Formula; Space group; Case; Method; Computed VBM–CBM gap [eV]; experiment
β-tin-type InSb; I-4m2, #119; +0.5% biaxial strain in the (001) plane; PBEsol; 0.00; unstrained InSb (zincblende, F-43m): band gap 0.18 eV (298 K)